Calculated properties

At the DSH level, LaGaIn2O6 (space group R-3, no. 148) shows a calculated min. direct gap of 5.433 eV.